Compound, Symmetry, Functional, Remark, Excess enthalpy over a mechanical mixture of R3̄m Lu₄SiGe₃O₁₄ and R3̄m Ga₄SiGe₃O₁₄ [meV per atom]
Lu₃GaSiGe₃O₁₄, "C2/m, No. 12", hybrid DFT (HSE06), doubtful: it includes the strain energy of another functional's geometry, -13.97